[r²SCAN] MgOs2Zn5 in Amm2: calculated density = 10.86 g/cc, ΔE vs. competing phases = 201 meV per atom, energy of cohesion = 3.07 eV/atom, D(EF) = 0.40 per eV per atom